crystal & space group & case & functional & result \\
\hline
YMoN$_3$ (yttrium molybdenum nitride) & Cmcm, orthorhombic & - & DFT-r2SCAN & a-axis length 3.434 angstrom; unit cell dimension b 13.10 angstrom; c-axis length 6.018 angstrom; ρ$_{calc}$ 5.566 g/cc; average distance from each atom to its closest neighbor 1.948 angstrom \\
ordered AlAgSe$_{1.5}$S$_{0.5}$ & Cm, monoclinic & at a pressure of 2 GPa & DFT-r2SCAN & a-axis length 15.09 angstrom; unit cell dimension b 3.663 angstrom; c-axis length 6.256 angstrom; ρ$_{calc}$ 5.586 g/cc; average distance from each atom to its closest neighbor 2.473 angstrom; mean distance between the aluminum site and the 6 closest atoms 2.515 angstrom \\
N3Cl & Cmc21 & at 8 GPa & HSE06+D3 & a-axis length 5.101 angstrom; unit cell dimension b 11.01 angstrom; c-axis length 3.675 angstrom; ρ$_{calc}$ 2.494 g/cc; average distance from each atom to its closest neighbor 1.298 angstrom; shortest Cl–X distance (X in the first shell) 1.707 angstrom \\
CaGaH$_5$ (calcium gallium hydride) & P2$_1$, monoclinic & under biaxial strain of +3% in the (001) plane & DFT-r2SCAN & a-axis length 4.751 angstrom; unit cell dimension b 4.110 angstrom; c-axis length 7.867 angstrom; ρ$_{calc}$ 2.483 g/cc; longest H bond length in the first coordination shell 2.605 angstrom; strain along the (001) plane normal -2.175 % \\